Q: What does harmonic transition-state theory on RPBE//rev-vdW-DF2 give for the reaction N2H4* → 2 NH2* on Ru(0001) precovered with 2.9 tmm per nm² (1.02 nm² cell, tmm: trimethylenemethane) (remark: any barrier to entering the layer is left out)?
A: The log10 of the unblocked reaction probability per gas-surface encounter at 300 °C (no blocking by the layer) is -15.4.